DFT results

* IrO2, sheet, two layers, parallel, O over a deeper O: r2SCAN+D3(BJ) unit-cell edge length a 3.126 Å, mean NN distance 2.018 Å, distance between the outermost atomic planes 6.000 Å, distance between the centres of the two layers 4.189 Å
* Bi2SeTe2, two-dimensional structure, bilayer, 180° twist, Te on top of Se: rev-vdW-DF2 unit-cell edge length a 4.307 Å, mean NN distance 3.034 Å, distance between the outermost atomic planes 18.67 Å, distance between the centres of the two layers 11.20 Å